[r2SCAN] Hf2VFe3 in R-3m: calculated bandgap = 0.00 eV
[HSE06] CdCl5CoK in C2/c, no. 15: calculated bandgap = 4.54 eV
[r2SCAN] AlLa3Zn2 in P4/mmm, no. 123: calculated bandgap = 0.00 eV
[HSE06] Mo9Rb2S11 in R-3c, no. 167: calculated bandgap = 0.00 eV
[HSE06] C30H20Cd3N14S12 in P-1, no. 2: calculated bandgap = 2.90 eV
[HSE06] Br6Fr2Pd in Fm-3m, no. 225: calculated bandgap = 1.61 eV
[r2SCAN] Fe2TbZn20 in Fd-3m, no. 227 (remark: 4f levels left out): calculated bandgap = 0.00 eV
[GW (G₀W₀@r2SCAN)] BaMn2O3 in Immm, no. 71: calculated bandgap = 2.34 eV
[HSE06] Cr3MgS8V in R3m, no. 160: calculated bandgap = 0.81 eV
[r2SCAN] Hf8MoPt2 in C2/m, no. 12: calculated bandgap = 0.00 eV
[HSE06] Li2S4TaV in P-6m2, no. 187: calculated bandgap = 0.19 eV
[r2SCAN+rVV10] cadmium telluride in P6_3/m, no. 176: calculated bandgap = 1.34 eV; vs measured: CdTe (F-43m): band gap 1.45 eV (bulk)